Computed values

Within B2GP-PLYP-D3(BJ)//ωB97X-D3(BJ), BO(g) + e⁻ → B(g) + O⁻(g) (remark: not checked against measurements) is found to have a minimum energy thermochemically required for the reaction at 0 K of 6.94 eV.

the gas-phase dissociative electron attachment e⁻ + NiCl2(NCMe) → NiCl(NCMe) + Cl⁻ (NCMe: acetonitrile) was studied in PBE0-D3(BJ)//ωB97X-D3(BJ) (remark: not checked against measurements), where its minimum energy thermochemically required for the reaction at 0 K equals -0.52 eV.

Within B2GP-PLYP-D3(BJ)//ωB97X-D3(BJ), CF3⁻ formation from PH(CF3) by gas-phase DEA with loss of neutral PH (remark: not checked against measurements) is found to have a minimum energy thermochemically required for the reaction at 0 K of 1.09 eV.

the EI fragmentation Pt(CO)2(PF3) + e⁻ → [CO]⁺ + Pt(CO)(PF3) + 2e⁻ (gas phase) was studied in ωB97M-V//ωB97X-D3(BJ) (remark: not checked against measurements), where its minimum energy thermochemically required for the reaction at 0 K equals 15.32 eV.